Simulation summary

r2SCAN+rVV10 predicts that the sodium silver hafnium telluride NaAgHfTe3 [P21/m] has a field gradient Vzz (Hf) of -8.79 ×10²¹ V/m², a field gradient's asymmetry (Hf) of 0.36, a quadrupole coupling size (Hf) of 716 MHz and a highest NQR line (Hf) of 151 MHz.
r2SCAN+rVV10 predicts that the cesium lithium telluride CsLiTe2 [I-42d] has a field gradient Vzz (Cs) of 0.44 ×10²¹ V/m², a field gradient's asymmetry (Cs) of 0.00, a quadrupole coupling size (Cs) of 0.037 MHz, a highest NQR line (Cs) of 0.008 MHz, a field gradient Vzz (Li) of -0.07 ×10²¹ V/m² and a field gradient's asymmetry (Li) of 0.00.
DFT (r2SCAN) gives intermetallic Sc12NiIn3 [P4/mmm] a field gradient Vzz (Ni) of 0.88 ×10²¹ V/m², a field gradient's asymmetry (Ni) of 0.00, a quadrupole coupling size (Ni) of 3.43 MHz and a highest NQR line (Ni) of 1.72 MHz.
DFT (r2SCAN) gives Zr4AlC2S [P-6m2] a field gradient Vzz (S) of 2.92 ×10²¹ V/m², a field gradient's asymmetry (S) of 0.00, a quadrupole coupling size (S) of 4.90 MHz and a highest NQR line (S) of 2.45 MHz.
r2SCAN+rVV10 predicts that the strontium protactinium sulfide Sr2PaS4 [Pbam] has a field gradient Vzz (Sr) of 3.80 ×10²¹ V/m², a field gradient's asymmetry (Sr) of 0.76, a quadrupole coupling size (Sr) of 28.0 MHz and a highest NQR line (Sr) of 4.44 MHz.
DFT (r2SCAN) predicts that intermetallic ScHfIn6 [P4/mmm] has a field gradient Vzz (Sc) of 0.51 ×10²¹ V/m², a field gradient's asymmetry (Sc) of 0.00, a quadrupole coupling size (Sc) of 2.70 MHz, a highest NQR line (Sc) of 0.579 MHz, a field gradient Vzz (Hf) of -3.46 ×10²¹ V/m² and a field gradient's asymmetry (Hf) of 0.00.
r2SCAN+rVV10 gives La4AsP2N [Cmcm] a field gradient Vzz (N) of 0.76 ×10²¹ V/m², a field gradient's asymmetry (N) of 0.54, a quadrupole coupling size (N) of 0.375 MHz and a highest NQR line (N) of 0.331 MHz.
DFT (r2SCAN) predicts that SrGeOS [Pbcm] has a field gradient Vzz (Sr) of 5.67 ×10²¹ V/m², a field gradient's asymmetry (Sr) of 0.65, a quadrupole coupling size (Sr) of 41.8 MHz, a highest NQR line (Sr) of 6.72 MHz, a field gradient Vzz (Ge) of -15.7 ×10²¹ V/m² and a field gradient's asymmetry (Ge) of 0.10.